Simulation summary

Compound & System & Theory & Remark & Harmonic frequency ω [cm⁻¹] \\
\hline
clean (110) surface of tungsten & band of the C-O stretch of O bonded to C and W (mixed with the antisymmetric deformation of CH3 bonded to C; the higher in wavenumber of 2 such; one mode per cell) at the reacting site after the step Ru(dmbd)(CO)3 → Ru(dmbd)(CO)2* + CO* (dmbd = 2,3-dimethylbutadiene), 1.1 nm² cell & DFT (PBEsol) & such values missed their lab check in r2SCAN+rVV10; the product may have lower forms & 1391 \\